Within transition-state theory on r2SCAN+rVV10, the reaction Ru(EtCp)2 → C14H17Ru* + H* (by C-H scission; Ru(EtCp)2 = bis(ethylcyclopentadienyl)ruthenium) at a full inhibitor layer of pinacolborane (bound by HBpin → BC6H12O2* + ½ H2; 2.5 per nm²), less one molecule per cell, on Ru(0001) (clean surface) (10 Pa gas pressure, 1.57 nm² cell) (remark: not checked against measurements; an unconfirmed saddle; with estimated vibrations) is found to have an Arrhenius activation energy of the reaction from the adsorbed state at 250 °C of 0.09 eV, a log10 of the prefactor of the reaction from the adsorbed state in s⁻¹ at 250 °C of 13.1, a lg(k/s⁻¹) for the reaction starting from the adsorbed state, 250 °C of 12.2 and a log10 of the reactive uptake coefficient at 250 °C of 0.0. Within transition-state theory on HSE06-D3(BJ)//r2SCAN+rVV10, the reaction OMe* + HfCl4 → Cl* + HfCl3(OMe) on alpha-cristobalite SiO2(101) with 4.9 surface OCH3 sites/nm² (10 Pa gas pressure, 1.63 nm² cell) (remark: r2SCAN+rVV10 missed its lab check on sticking probabilities) is found to have an Arrhenius activation energy of the reaction from the adsorbed state at 250 °C of 1.40 eV, a lg(k/s⁻¹) for the reaction starting from the adsorbed state, 250 °C of -2.1, a log kb (base 10, backward reaction, s⁻¹) at 250 °C of 8.4 and a log10 of the reactive uptake coefficient at 250 °C of -10.1. The reaction Cl* + MoO2Cl2 → MoO2Cl3* (bound by one of its O in the place of that Cl) on chlorinated monoclinic HfO2(-111), with 2.3 terminal Cl and 6.9 bridging Cl per nm² (1.31 nm² cell, gas at 10 Pa) was studied in transition-state theory on HSE06-D3(BJ)//r2SCAN+rVV10 (remark: r2SCAN+rVV10 missed its lab check on sticking probabilities; includes the strain of a crowded layer), where its Arrhenius activation energy of the reaction from the adsorbed state at 250 °C equals 0.61 eV, its lg(k/s⁻¹) for the reaction starting from the adsorbed state, 250 °C equals 5.6, its log kb (base 10, backward reaction, s⁻¹) at 250 °C equals 6.9 and its log10(forward TOF / s⁻¹) at 250 °C, without the back reaction equals -1.5. The reaction Hf(OtBu)4 → C16H35HfO4* + H* (by C-H scission; Hf(OtBu)4 = tetrakis(tert-butoxo)hafnium) at a full inhibitor layer of butanethiol (bound by BuSH → C4H9S* + ½ H2; 6.1 per nm²) on W(110) (clean surface) (10 Pa gas pressure, 1.48 nm² cell) was studied in transition-state theory on rev-vdW-DF2//r2SCAN+rVV10 (remark: not checked against measurements; from a constrained structure, not a true saddle; with estimated vibrations), where its Arrhenius activation energy of the reaction from the adsorbed state at 250 °C equals 6.61 eV, its lg(k/s⁻¹) for the reaction starting from the adsorbed state, 250 °C equals -53.9 and its log10 of the reactive uptake coefficient at 250 °C equals -70.6. Within transition-state theory on r2SCAN+rVV10, the reaction [C4H7O2]* + Ru(EtCp)2 → EtCp* + [C4H7O2]Ru(EtCp)* (Ru(EtCp)2 = bis(ethylcyclopentadienyl)ruthenium) at a full inhibitor layer of butanoic acid (bound by nPrCOOH → C4H7O2* + ½ H2; 5.6 per nm²), less one molecule per cell, on clean TiN(100) surface (10 Pa gas pressure, 1.78 nm² cell) (remark: not checked against measurements; a lower path may exist; from a constrained structure, not a true saddle; with estimated vibrations) is found to have an Arrhenius activation energy of the reaction from the adsorbed state at 250 °C of 5.58 eV, a log10 of the prefactor of the reaction from the adsorbed state in s⁻¹ at 250 °C of 13.5, a lg(k/s⁻¹) for the reaction starting from the adsorbed state, 250 °C of -40.3 and a log10 of the reactive uptake coefficient at 250 °C of -52.4. The reaction [C4H9S]* + Ru(PhEt)(Et-chd) → [C4H9S]Ru(PhEt)* + Et-chd (Ru(PhEt)(Et-chd) = (1-ethyl-1,4-cyclohexadiene)(ethylbenzene)ruthenium) at a full inhibitor layer of butanethiol (bound by BuSH → C4H9S* + ½ H2; 6.1 per nm²), less one molecule per cell, on bare Cu(111) (1.48 nm² cell, gas at 10 Pa) was studied in transition-state theory on r2SCAN+rVV10 (remark: not checked against measurements; from a constrained structure, not a true saddle; its electronic state is in doubt; with estimated vibrations), where its Arrhenius activation energy of the reaction from the adsorbed state at 250 °C equals 3.84 eV, its log10 of the prefactor of the reaction from the adsorbed state in s⁻¹ at 250 °C equals 15.9, its lg(k/s⁻¹) for the reaction starting from the adsorbed state, 250 °C equals -21.1 and its log10 of the reactive uptake coefficient at 250 °C equals -34.8. Within transition-state theory on rev-vdW-DF2//r2SCAN+rVV10, the reaction N-H* + HfCl4 → N-HfCl3* + HCl at a full inhibitor layer of (3-aminopropyl)triethoxysilane (bound by APTES → SiC9H22NO3* + H*; 1.7 per nm²) on a-Si3N4 with an areal density of 4.3 per nm² for NH2 and 4.3 per nm² for NH (10 Pa gas pressure, 1.16 nm² cell) (remark: not checked against measurements; its edge-sharing tetrahedra may be unusually reactive; one patch of a glass that a learned potential made; the reference layer relaxed to a lower form; the slab has a lower form; with estimated vibrations) is found to have an Arrhenius activation energy of the reaction from the adsorbed state at 250 °C of 1.36 eV, a lg(k/s⁻¹) for the reaction starting from the adsorbed state, 250 °C of 0.1 and a log10 of the reactive uptake coefficient at 250 °C of -2.2.